Computed values

According to N12-SX, rhombohedral Cs2RbNa3As2 (space group R-3m) has a cell volume per atom of 39 Å³ per atom.
At the HSE06 level, trigonal RbKTeSe (space group P3m1) shows an a-axis lattice constant of 5.501 angstrom, a c-axis lattice parameter of 6.351 angstrom, a density of 3.304 g cm⁻³, a nearest-neighbor distance averaged over all atoms of 3.054 angstrom and a ⟨dNN⟩ for Te of 2.600 angstrom.